First-principles data

## magnesium mercury zinc selenide (Mg2HgZn2Se5) [C2], (42-3) facet
r2SCAN results
γ_surf: 0.42 J/m^2

## Zr3O3N2 [Cmcm]
r2SCAN+rVV10 results
formation energy: -2.94 eV/atom

## defect chalcopyrite HgGa2Te4 [I-4]
r2SCAN+rVV10 results
formation energy: -0.35 eV/atom

## LiSrMgSiN3 [C2/m], (110) facet
r2SCAN results
γ_surf: 1.16 J/m^2

## magnesium gallium nitride (Mg4Ga2N) [I41/amd]
r2SCAN results
ρ: 3.71 g/cm³
energy above the lowest-energy combination of other phases: -3 meV per atom
cohesive energy: 2.92 eV/atom
DOS at the Fermi level: 0.11 per eV per atom

## lutetium molybdenum oxide (Lu2MoO6) [C2/c]
r2SCANh results
V/N: 12.1 Å³ per atom

## scandium hafnium nitride (ScHf4N4) [I4/m]
r2SCAN results
formation energy: -1.75 eV/atom

## AgHg2GaS4 [Pmn21]
r2SCAN+rVV10 results
ρ: 6.28 g/cm³
energy above the lowest-energy combination of other phases: 23 meV per atom
cohesive energy: 2.91 eV/atom

## cubic perovskite RbCaF3
r2SCAN, without spin-orbit coupling, over all directions results
average electron effective mass: 0.52 m0

## Pb4Hf3TiO12 [Pm]
HSE06 results
magnetization M: 0.00 μB/atom

## strontium phosphide (SrP) [P-62m]
AMSET without the carriers' screening of phonons (r2SCAN's bands fitted to HSE06's, with spin-orbit coupling) results
AMSET-calculated electron mobility μ_e at 600 K: 34 cm²/Vs
(S²σ)_max (n-type, T = 600 K, AMSET): 6.2 μW/(cm K²)
n-type Seebeck coefficient S (10¹⁹ cm⁻³, 600 K, AMSET): -285 μV K⁻¹
ZT at optimal n-type doping (T = 600 K, assumed κ_L): 0.27
electron mobility μ_e at 600 K along the second-highest-mobility axis (AMSET): 9 cm²/Vs
intrinsic electron–polar-phonon scattering rate at 600 K: 141.5 per ps

## Bi3InSe6 [R3m]
strained cells' levels (r2SCAN, without spin-orbit coupling) results
electron deformation potential: 2.9 eV

## iron nickel boride (Fe2NiB) [Pnma], (101) facet
r2SCAN results
γ_surf: 2.43 J/m^2

## Mg-Ni-Rh compound Mg6NiRh5 [Immm]
r2SCAN results
ρ: 6.82 g/cm³
energy above the lowest-energy combination of other phases: 6 meV per atom
cohesive energy: 3.93 eV/atom
DOS at the Fermi level: 0.44 per eV per atom

## praseodymium gallium germanide (Pr2Ga2Ge) [Cmcm]
r2SCAN results
remark: 4f moments left out; the magnetic order is undecided
maximum local moment m_max: 0.16 Bohr magnetons
saturation magnetic polarisation J_s: 0.00 T
abs((N_↑ − N_↓)/(N_↑ + N_↓)) at E_F: 0.00 %
energy by which FM order is favored over the best competing order: -1 meV per magnetic atom

## calcium palladium fluoride (CaPdF4) [I4/mcm]
r2SCAN+rVV10 results
frequency of the lowest-lying optic mode at the zone centre: 113 cm⁻¹
highest zone-centre vibrational frequency including the LO shift: 575 cm⁻¹